First-principles data

We ran HSE06 with r²SCAN's spin-orbit shift on 1L-ZrS3/1L-WTeSe and found that its calculated lower sheet's gap is 1.49 eV and its calculated upper sheet's gap is 2.01 eV.

When 1L-InOBr/1L-HfSSe is calculated with HSE06 with r²SCAN's spin-orbit shift, the calculated lower sheet's gap is 1.41 eV and the calculated upper sheet's gap is 3.65 eV.

When 1L-PdS2/1L-WSe2 is calculated with HSE06 with r²SCAN's spin-orbit shift, the calculated lower sheet's gap is 1.72 eV and the calculated upper sheet's gap is 2.21 eV.

We ran HSE06 with r²SCAN's spin-orbit shift on 1L-BiTeBr/1L-HfS3 and found that its calculated lower sheet's gap is 1.94 eV and its calculated upper sheet's gap is 1.41 eV.

We ran HSE06 with r²SCAN's spin-orbit shift on 1L-SrFI/1L-SnS and found that its calculated lower sheet's gap is 2.13 eV and its calculated upper sheet's gap is 5.42 eV.

We ran HSE06 with r²SCAN's spin-orbit shift on 1L-PtSSe/1L-Mo0.5W0.5Se2 and found that its calculated lower sheet's gap is 1.76 eV and its calculated upper sheet's gap is 2.11 eV.

When 1L-PtSeS/1L-MoSe2 is calculated with HSE06 with r²SCAN's spin-orbit shift, the calculated lower sheet's gap is 1.79 eV and the calculated upper sheet's gap is 2.11 eV.

We ran HSE06 with r²SCAN's spin-orbit shift on 1L-BiOCl/1L-GeSe and found that its calculated lower sheet's gap is 1.82 eV and its calculated upper sheet's gap is 3.51 eV.